1. single H atom bound to the Si-terminated tetragonal WSi2(112) slab already carrying 4.8 F adatoms per nm², 1.24 nm² surface supercell: rev-vdW-DF2 shortest adsorbate-to-substrate H–W bond distance 1.75 angstrom